intermetallic ZnRh2Pt [I4/mmm, no. 139] by r2SCAN+SOC (remark: doubtful: the average over energy may be far from the value at the Fermi level itself, and can even change the other way) => DOS within ~0.2 eV of E_F 0.901 states/eV per atom
intermetallic VRu2 [Immm, no. 71], same cell size and shape as VNi2 by WC => DOS within ~0.2 eV of E_F 1.105 states/eV per atom, average band velocity magnitude at E_F 4.315 10⁵ m/s
Sc5C3N [P63mc, no. 186] by SOGGA (remark: doubtful: differences from other cells or methods may come from unequal k-meshes, smearings or other settings; without LO-TO splitting) => highest optical phonon frequency at Γ 633 1/cm
BaAg3Si (barium silver silicide) [R3m, no. 160] by PET-MAD-S 1.6 (machine-learned potential) => enthalpy of formation -0.18 eV atom⁻¹
intermetallic LaCu2Ga3 [P6/mmm, no. 191], under biaxial strain of -1.6% in the (10-10) plane by DFT-HSE06 (remark: doubtful) => strain energy 4.117 meV/atom
HfPbO4 (hafnium lead oxide) [I-4m2, no. 119], same cell size and shape as HfSnO4 by revTPSS => calculated lowest direct band-gap energy E_dir 2.433 eV
indium (In) [Cmcm, no. 63] by DFT-HSE06 (remark: doubtful: the k-mesh, or the interpolation on it, may be too coarse) => DOS within ~0.2 eV of E_F 0.410 states/eV per atom
ditungsten trioxide (W2O3) [P63/mmc, no. 194] by vdW-DF-cx => calculated energy gap 0.00 eV
CrB-type yttrium monosilicide [Cmcm, no. 63], uniaxial [010] strain of -4.5%, laterally clamped by DFT-HSE06 => calculated energy gap 0.00 eV; vs expt.: unstrained YSi (Cmcm): band gap 0 eV (metallic, no gap)
CsRbLi2Se2 [P4mm] by AM05 => hole effective mass (harmonic mean over directions) 0.914 m0
V2GeO [R3m, no. 160] by MACE-MPA-0 (machine-learned potential) (remark: doubtful: it relaxed to a cell whose proportions differ from the given one's by over 8%) => lowest zone-center optical phonon frequency (negative if imaginary) 94.67 1/cm
intermetallic LaYPd2 [Fm-3m, no. 225] by PBEsol+DMFT => maximum long-time d-shell magnetic moment in the paramagnetic phase 0.015 Bohr magnetons, largest equal-time local magnetic moment of any d shell 0.740 Bohr magnetons, quasiparticle mass renormalization 1.008